Computed values

[WC] NbRh5Si (space group P4/mmm), neutral Si vacancy, 28-atom cell: DOS within ~0.4 eV of E_F = 0.906 states/eV per atom
[PBEsol] tetragonal TaCo4Al3 (space group I4/mmm), substitutional Ga on the Al site (site 2 of 2), substituted fraction x = 1/12: DOS within ~0.4 eV of E_F = 0.489 states/eV per atom, spin polarisation in the vicinity of the Fermi level = 27.10 %, net spin magnetization integrated over the cell = 8.674 μB, maximum spin magnetic moment on a single atom = 0.606 μB